At the HSE06 level, PbTe in #194 shows a density of 6.479 g/cm³, a mean distance to the nearest neighbour of 3.174 Å, a lattice constant a of 5.497 Å, a lattice constant c of 6.558 Å and a mean distance from the Pb site to its 4 nearest neighbours of 3.200 Å. In the lab, PbTe (altaite, Fm-3m) shows a density of 8.16 g/cm³ (293 K).

According to r²SCAN, PtZnSi in P4/nmm has a density of 9.698 g/cm³, a mean distance to the nearest neighbour of 2.488 Å, a lattice constant a of 4.151 Å, a lattice constant c of 5.735 Å and a mean distance from the Zn site to its 10 nearest neighbours of 2.808 Å.

At the PBEsol level, FeRhF6 in R-3 shows a density of 4.572 g/cm³, a mean distance to the nearest neighbour of 1.945 Å, a lattice constant a of 5.044 Å, a lattice constant c of 13.49 Å and a mean distance from the Fe site to its 6 nearest neighbours of 1.942 Å.

According to r²SCAN, B2 RhGa in Pm-3m has a density of 10.58 g/cm³, a mean distance to the nearest neighbour of 2.601 Å, a lattice constant a of 3.003 Å and a mean distance from the Rh site to its 8 nearest neighbours of 2.601 Å. Experiment gives RhGa (Pm-3m) a = 3.01 Å (CsCl type).

According to r²SCAN, Cd3HgZn3Te7 in R3m has a density of 5.962 g/cm³, a mean distance to the nearest neighbour of 2.725 Å, a lattice constant a of 4.497 Å, a lattice constant c of 77.64 Å and a mean distance from the Te site to its 4 nearest neighbours of 2.762 Å.

At the HSE06 level, Pb4MgSe2Te3 in R3m shows a density of 7.546 g/cm³, a mean distance to the nearest neighbour of 3.072 Å, a lattice constant a of 4.412 Å, a lattice constant c of 54.58 Å and a mean distance from the Mg site to its 6 nearest neighbours of 2.958 Å.

At the HSE06+D3 level, Te₄As₃PCl₄ in #156 shows a density of 4.759 g/cm³, a mean distance to the nearest neighbour of 2.643 Å, a lattice constant a of 7.695 Å, a lattice constant c of 6.178 Å, a mean distance from As to its 6 nearest neighbours of 2.732 Å and a mean distance from P to its 6 nearest neighbours of 2.745 Å.

At the r²SCAN level, Ti₃CoIr₂Al₆ in #65 shows a density of 7.152 g/cm³, a mean distance to the nearest neighbour of 2.590 Å, a lattice constant a of 4.072 Å, a lattice constant b of 12.21 Å, a lattice constant c of 6.993 Å and a mean distance from Co to its 8 nearest neighbours of 2.521 Å.